Calculated properties

SrGaSiH (P3m1), (11-20) surface, 4.2 Å film
functional: SevenNet-l3i5 (machine-learned potential)
specific surface energy: 0.74 J m⁻²